Calculated properties

compound, space group, system, method, work function [eV], lab value
HfN, "P63/mmc, hexagonal", (11-20) slab, r2SCAN, 4.13, HfN (Fm-3m): work function 3.7 eV
Co3Ni4Cu, "P4/mmm, tetragonal", (102) slab, r2SCAN, 4.59, -
Zr3O, "P6222, hexagonal", (11-22) slab, PBEsol, 3.44, -
Fe7Ge, "C2/m, monoclinic", (011) slab, r²SCAN+rVV10, 4.77, -
SrTiSi4N7, "P63mc, hexagonal", (10-10) slab, r2SCAN, 5.05, -
NbMn2, I4/mmm, (107) surface, r²SCAN+rVV10, 4.05, -
Mn3IrSi, "P213, cubic", (210) slab, r2SCAN, 3.96, -
MnFeSi, "Pnma, orthorhombic", (012) slab, r2SCAN, 4.38, -
NbFe4Si2, "P42/mnm, tetragonal", (211) slab, r2SCAN, 4.44, -
CuReN2, P63/mmc, (10-12) surface, r2SCAN, 5.19, -
Rh2O3, "Immm, orthorhombic", (011) slab, r2SCAN, 6.10, -
TiAs, "P63/mmc, hexagonal", (10-10) slab, PBEsol, 4.39, -
YSc2Bi2Te, "P63/mmc, hexagonal", (10-12) slab, r2SCAN, 3.15, -
Sc2RhSi2, "C2/m, monoclinic", (20-1) slab, r2SCAN, 3.44, -
MnCo3, "Immm, orthorhombic", (017) slab, r2SCAN, 4.05, -
Heusler Co2MnSi, -, (210) slab, r2SCAN, 4.23, -